Computed values

According to GLLB-SC, a 2D sheet of Hf2ZrS2Se4 (C2/m) (2 layers thick) (remark: doubtful) has a CBM effective mass of 0.41 m_0.
According to DFT (r2SCAN), K2Ir2TeSe3 (Cm) (remark: doubtful) has a CBM effective mass of 0.34 m_0.